HSE06 run on Mg4CuZn, (100)-oriented film, roughly 13 Å in thickness, outermost Mg sites occupied by In finished: theoretical bandgap energy = 0.0 eV
HSE06 run on Y4Pd2Ag (space group R-3m), (10-11) surface plane, 12.6 Å thick film finished: theoretical bandgap energy = 0.0 eV
HISS run on ordered K2.5Li0.5Sb (space group R-3m) finished: theoretical bandgap energy = 1.3 eV
r²SCAN+SOC run on Ti6RhCu (space group I4/mmm), (100) surface, 10.6 Å film finished: theoretical bandgap energy = 0.0 eV
HSE06 run on MgFeRhPt (space group F-43m), (110) surface plane, 6.4 Å thick film finished: theoretical bandgap energy = 0.0 eV
HSE06 run on ordered Sn0.5Ge0.5O2 (space group C2/m), (001) surface plane, 7.4 Å thick film finished: theoretical bandgap energy = 4.3 eV
LDA run on Zn3BiI3 (space group Pm) finished: theoretical bandgap energy = 0.2 eV
r2SCAN run on PtPS (space group P213), (001) surface plane, 11.6 Å thick film finished: theoretical bandgap energy = 0.2 eV
HSE06 run on Pd3S2 (space group R32), (10-11) surface, 8.7 Å film finished: theoretical bandgap energy = 0.0 eV
HSE06 run on Ti3V2N4 (space group C2/m), (110) surface plane, 11.1 Å thick film finished: theoretical bandgap energy = 0.0 eV
optPBE-vdW run on AuInTe2 (space group I-42m), (001) surface plane, 20.7 Å thick film finished: theoretical bandgap energy = 1.2 eV
HSE06 run on CdHgZnSe3 (space group Cm) finished: theoretical bandgap energy = 1.0 eV